First-principles data

compound  space group  case  theory  result
trigonal Pd5Ni (10-10) surface  P-3m1, no. 164  4.8-Å-thick slab  GGA-PBE  ⟨dNN⟩ 2.577 Å; extent of the slab's atomic coordinates along the surface normal 3.726 Å; shortest interatomic contact 2.391 Å
orthorhombic Ta2TiC3 (001) surface  Immm, no. 71  4.7-Å-thick slab  GGA-PBE  ⟨dNN⟩ 2.171 Å; extent of the slab's atomic coordinates along the surface normal 3.171 Å; shortest interatomic contact 2.122 Å
tetragonal PbSn4 (100) surface  I-4m2, no. 119  7.0-Å-thick slab  r2SCAN+SOC  work function φ 4.2 eV
orthorhombic Hg2ZnTe3 (010) surface  Imm2, no. 44  20.6-Å-thick slab  GGA-PBEsol  calculated band gap Eg 0.3 eV
rhombohedral Mg2Zn5O7  R3m, no. 160  point defect Al_Mg (site 2 of 2), 1/6 substitution  r²SCAN  lattice constant a 3.228 Å; length of lattice vector c 55.03 Å; mean distance between the dopant and its 4 nearest neighbours 1.804 Å; relative change in volume per atom 0.120 %
trigonal MgCdZnTe3 (11-20) surface  P3m1, no. 156  4.5-Å-thick slab  WC  calculated band gap Eg 2.6 eV
trigonal WVN2 (10-10) surface  P-3m1, no. 164  9.7-Å-thick slab  PET-MAD-S 1.6 (machine-learned potential)  γ_surf 2.2 J/m²
monoclinic ordered GaAs0.8Sb0.2 (010) surface  Cm, no. 8  6.1-Å-thick slab  HSE06@PBE  electron affinity χ 4.5 eV